Calculated properties

compound & case & method & remark & result \\
\hline
Nb4 cluster on freestanding monolayer MoS2 with one in 16 top S atoms missing & lowest-energy structure lying parallel to the surface & r2SCAN+rVV10 & the flat form isn't level & minimum Nb–Nb distance within the cluster 2.52 Å; closest contact with a surface S atom 2.36 Å; cluster net charge from Bader analysis 2.42 e; net Hirshfeld spin moment of the cluster 1.4 μB; cluster–substrate binding energy excluding the relaxation of the detached cluster (positive = bound) 9.40 eV \\
a 3-atom Nb cluster on bare CoSi2(111), ending in a Si-Co-Si trilayer & lowest flat-lying form & r2SCAN+rVV10 & - & minimum Nb–Nb distance within the cluster 3.00 Å; closest contact with a surface Si atom 2.48 Å; cluster net charge from Bader analysis 2.38 e; net Hirshfeld spin moment of the cluster 0.0 μB; cluster–substrate binding energy excluding the relaxation of the detached cluster (positive = bound) 15.84 eV \\
a 5-atom Nb cluster on bare MgO(100) & lowest heaped or upright form & r2SCAN+rVV10 & - & minimum Nb–Nb distance within the cluster 2.50 Å; closest contact with a surface O atom 2.21 Å; cluster net charge from Bader analysis -0.06 e; net Hirshfeld spin moment of the cluster 0.8 μB; cluster–substrate binding energy excluding the relaxation of the detached cluster (positive = bound) 4.67 eV \\
Nb_2 cluster adsorbed on Mo(110) & lowest-energy structure lying parallel to the surface & r2SCAN+rVV10 & - & minimum Nb–Nb distance within the cluster 2.61 Å; closest contact with a surface Mo atom 2.50 Å; cluster net charge from Bader analysis 0.47 e; net Hirshfeld spin moment of the cluster 0.0 μB; cluster–substrate binding energy excluding the relaxation of the detached cluster (positive = bound) 10.30 eV \\
Nb_4 cluster adsorbed on Cu(100) & energetically preferred 3D or upright adsorption geometry & r2SCAN+rVV10 & - & minimum Nb–Nb distance within the cluster 2.43 Å; closest contact with a surface Cu atom 2.56 Å; cluster net charge from Bader analysis 1.39 e; net Hirshfeld spin moment of the cluster 0.0 μB; cluster–substrate binding energy excluding the relaxation of the detached cluster (positive = bound) 8.73 eV \\